First-principles data

sphalerite-structure Al0.67Sc0.33N:(Ca,Ti) with 2.08 at.% Ca and 2.08 at.% Ti relative to all cations, cell and ions relaxed to zero stress, single Al30Sc16TiCaN48 SQS cell / PBEsol (remark: not checked against measurements) / energy above the wurtzite phase 114.3 meV per formula unit
rock-salt AlN co-doped with 25 at.% Mg and 8.33 at.% W (cation basis), cell and ions relaxed to zero stress, single Al32Mg12W4N48 SQS cell / PBEsol (remark: the same calculation in r2SCAN+rVV10 missed its lab check) / energy above the wurtzite phase -3.1 meV per formula unit